Simulation summary

* RuFeV6 (#65): DFT-r2SCAN ρλ figure of merit along the worst transport axis 11.8 ×10⁻¹⁶ Ω m², current spin polarization -24 %
* Zn8AuY3 (#160): DFT-r2SCAN ρλ figure of merit along the worst transport axis 26.5 ×10⁻¹⁶ Ω m²
* AlCa3Li2 (#164): DFT-r2SCAN ρλ figure of merit along the worst transport axis 28.2 ×10⁻¹⁶ Ω m²
* La3Pd2Cu4 (C2/m): DFT-r2SCAN ρλ figure of merit along the worst transport axis 19.3 ×10⁻¹⁶ Ω m²
* Pd2BaSi (#59): DFT-r2SCAN ρλ figure of merit along the worst transport axis 157 ×10⁻¹⁶ Ω m²
* RuSc2Y (#123): DFT-r2SCAN ρλ figure of merit along the worst transport axis 16.8 ×10⁻¹⁶ Ω m²
* GaZnY (#194): DFT-r2SCAN ρλ figure of merit along the worst transport axis 34.3 ×10⁻¹⁶ Ω m²
* ReGa5 (Cmce): DFT-r2SCAN ρλ figure of merit along the worst transport axis 72.1 ×10⁻¹⁶ Ω m²